## HfCp(NMe2)3 adsorbed on α-cristobalite SiO2(101) with 2.4 OSiMe3 and 2.4 OH per nm², coverage 0.61 × 10¹⁴ cm⁻², molecular state
RPBE-D3//r2SCAN+rVV10 results
remark: not checked against measurements; distant slab atoms move, so it may depend on the cell's size; one of several forms of this termination
ΔE<sub>ads</sub> (negative means binding): -0.71 eV